Simulation summary

At the r2SCAN meta-GGA level, a neutral N vacancy (site 1 of 6) in Y3Sc2AlN6 (P3m1) (36-atom cell, from the pure elements) shows a defect formation energy of 3.19 eV.
According to DFT (PBE), a neutral Be vacancy in BeZn3O4 (I-42m) (32-atom cell, from the pure elements) (remark: doubtful: it includes the strain energy of another functional's geometry) has a defect formation energy of 8.64 eV.
According to PBEsol+D3(BJ), a neutral Se vacancy in Sb2SSeI2 (P21/m) (24-atom cell, from the pure elements) (remark: doubtful: it includes the strain energy of another functional's geometry) has a defect formation energy of 1.61 eV.
At the r2SCAN meta-GGA level, a neutral scandium vacancy (site 3 of 3) in GaSc$_{5}$N$_{6}$ (P$\bar{6}$m2, hexagonal) (36-atom supercell, referenced to the pure elements) shows a defect formation energy of 10.51 eV.